Compound	Symmetry	Case	lab value	Theory	Remark	Result
BeZn₄SSe₄	R3m	-	-	GW (G0W0 from PBE)	-	theoretical Eg 2.8 eV
InAlP₂	P3m1	+3% isotropic strain within the (0001) plane	-	DFT-PBEsol	-	frequency of the lowest Γ-point optical mode (negative values denote imaginary frequencies) 75.25 cm^-1; mean κ_lat (T = 300 K) 32.30 W/m-K; in-plane (⊥ c) lattice thermal conductivity at 300 K 36.47 W/m-K; κph ∥ c at 300 K 23.94 W/m-K; average lattice thermal conductivity of the isotopically pure crystal at 300 K 32.39 W/m-K
W2GaC	R3m	on the lattice of V2GaC	-	DFT-HSE06	-	DOS within ~0.2 eV of EF 0.386 states/eV per atom; ⟨vF⟩ 5.268 10⁵ m/s
Ti2CSi	P63/mmc	+1.5% biaxial strain in the (0001) plane, other dimensions held	-	DFT-r2SCAN	-	frequency of the lowest Γ-point optical mode (negative values denote imaginary frequencies) 115.8 cm^-1
Cs₃NaAu₂AsP	Pm	-	-	DFT-HSE06	-	theoretical Eg 0.9 eV
KLaAg₂I₆	R3	-	-	PBEsol+D3(BJ)	doubtful: it includes the strain energy of another functional's geometry	formation energy per atom -1.2 eV per atom
TiPt	P2₁/m	-	-	optB86b-vdW	doubtful: it includes the strain energy of another functional's geometry	formation energy per atom -0.9 eV per atom
stannic sulfide	Pa-3	-	SnS2 (P-3m1): formation enthalpy = -153.6 kJ/mol (298 K)	PET-OMat-S (machine-learned potential)	-	formation energy per atom -0.2 eV per atom
IrIn₂	I4/mcm	-	-	DFT-HSE06	-	stiffness matrix element C33 163.8 GPa; stiffness matrix element C44 45.75 GPa; Poisson's ratio from the Hill-averaged bulk and shear moduli 0.258; polycrystalline longitudinal sound velocity 3.518 km/s; shear sound speed (polycrystalline) 2.009 km/s; Debye temperature (elastic) 244.2 K
Ta₂NbPt₃Al₆	Cmmm	-	-	PET-OMat-S (machine-learned potential)	-	VRH shear modulus G 54.77 GPa; VRH-averaged elastic modulus E 147.6 GPa; highest Γ-point phonon frequency of the simulation cell 323.2 cm^-1; Poisson's ratio from the Hill-averaged bulk and shear moduli 0.347; polycrystalline longitudinal sound velocity 4.705 km/s; shear sound speed (polycrystalline) 2.277 km/s
LaRh₂Zn₃	P6/mmm	-	-	r²SCAN+SOC	-	volume 17 Å^3/atom
Ti₃Ru₄Al	Pmmm	-	-	DFT-r2SCAN	-	formation energy per atom -0.9 eV per atom
Sr2AlNbO6	Fm-3m	-	-	DFT (LDA)	-	volume 11 Å^3/atom
Pt₂SSe₃	Cm	at 6 GPa	-	r²SCAN+D3(BJ)	-	volume 18 Å^3/atom
BaSrAg2P2	P-3m1	-	-	DFT-PBEsol	-	VRH shear modulus G 38.25 GPa; VRH-averaged elastic modulus E 95.04 GPa; stiffness matrix element C11 136.8 GPa; stiffness matrix element C12 43.42 GPa; stiffness matrix element C13 34.28 GPa; stiffness matrix element C33 78.51 GPa
perovskite bismuth indate	Pna2₁	-	-	SCAN+rVV10	-	theoretical Eg 3.3 eV
Ti₆In₂C	P4/mmm	-	-	DFT-r2SCAN	-	theoretical Eg 0.0 eV
titanium(IV) selenide	Pbcn	-2.4% isotropic strain within the (001) plane	-	TPSS	doubtful	DOS within ~0.4 eV of EF 0.398 states/eV per atom
HfS3	P21/m	+3% uniaxial strain along [100], other dimensions held	-	PET-OMat-S+D3(BJ) (machine-learned potential)	-	frequency of the lowest Γ-point optical mode (negative values denote imaginary frequencies) 59.15 cm^-1
Ba₂LaNbO₆	I4/m	-	-	DFT-HSE06	-	theoretical Eg 4.6 eV
Cd₅S₄Te	P3m1	-	CdS0.8Te0.2 (alloy, wurtzite, P63mc): optical gap = 2.0 eV (film, direct allowed transition, optical transmission)	GW (G0W0 from r²SCAN)	-	theoretical smallest direct gap 0.639 eV
RbMg₄PAs₂	P4/mmm	-	-	optPBE-vdW	without LO-TO splitting	highest Γ-point phonon frequency 316 cm^-1
Pd₂CoAu	P4/mmm	-	-	EAM (force field)	-	frequency of the lowest Γ-point optical mode (negative values denote imaginary frequencies) 80.59 cm^-1
AlScN₂	C2/m	+3% isotropic strain within the (100) plane	-	DFT-PBEsol	doubtful	relative permittivity εr (electronic contribution, averaged over directions) 8.342; direction-averaged n(0) 2.888